Calculated properties

| compound | space group | system | method | remark | result | lab value |
|---|---|---|---|---|---|---|
| SrZnOTe | Cmcm | - | SevenNet-l3i5 (machine-learned potential) | - | G_VRH 22.38 GPa; polycrystalline Young's modulus (Hill) 57.88 GPa; Poisson's ratio (Voigt–Reuss–Hill average) 0.293; aggregate compressional wave velocity VP 3.734 km s⁻¹; speed of sound (shear waves, polycrystal) 2.021 km s⁻¹; Debye temperature from elastic constants 237.9 K | - |
| monoclinic AsHgInS3 | #9 | +1.5% equibiaxial strain in (001) | DFT (PBE) | - | calculated lowest direct bandgap 0.992 eV | - |
| rhombohedral AlInN4Sc2 | #166 | - | SCAN | - | hole conductivity effective mass (directional harmonic mean) 0.665 m_e | - |
| monoclinic As3Ga2In4P3 | #8 | - | DFT (r2SCAN) | - | formation energy from the elements -0.39 eV per atom | - |
| rhombohedral LiNaO6Ta2 | #146 | - | WC | - | formation energy from the elements -2.86 eV per atom | - |
| cubic AgAu2Sn | #216 | - | DFT-LDA | - | mean density of states in a window of roughly ±0.2 eV centred on EF 0.263 states/eV per atom; avg. Fermi velocity vF 9.659 10⁵ m/s | - |
| orthorhombic GeO2SnSr6 | #51 | Pmma-type order, 33% pairs of dissimilar atoms | DFT (PBEsol) | - | density ρ 4.818 g/cm³; mean nearest-neighbour (NN) spacing 2.690 angstrom; a-axis length 7.137 angstrom; cell length b 10.11 angstrom; cell parameter along the c axis 7.158 angstrom | - |
| TiP-type HfP | P63/mmc | - | TPSS | doubtful: it includes the strain energy of another functional's geometry | formation energy from the elements -1.34 eV per atom | - |
| monoclinic Al2CaO7V2 | #15 | - | PBE+U | - | formation energy from the elements -3.04 eV per atom | - |
| orthorhombic ordered Si2.5Ge0.5C2 | #44 | -2.25% equibiaxial strain in (001) | PET-OMat-S (machine-learned potential) | - | average volume per atom 11.7 A^3/atom | - |
| trigonal CaCdH2Sn | #156 | - | HSEsol | - | calculated bandgap energy 0.00 eV | - |
| HgZnSe2 | R3m | +2% biaxial strain in the (0001) plane | SCAN | doubtful: so small a gap may close between the k-points | calculated bandgap energy 0.09 eV | - |
| zinc-blende InP | F-43m | +2% uniaxial strain along [111], other dimensions held | DFT (PBEsol) | - | average electron effective mass 0.04 m_e | unstrained InP (zincblende, F-43m): electron mass = 0.077 m_e (300 K) |
| orthorhombic In2LiNaSe4 | #20 | - | DFT (r2SCAN) | - | average volume per atom 29.7 A^3/atom | - |
| orthorhombic C2TaTi | #59 | under uniaxial strain of +1.6% in the [100] direction | r2SCAN+SOC | - | calculated bandgap energy 0.00 eV | - |
| orthorhombic F4FeMg | #65 | under uniaxial strain of -2.25% in the [001] direction | rSCAN | - | average volume per atom 11.2 A^3/atom | - |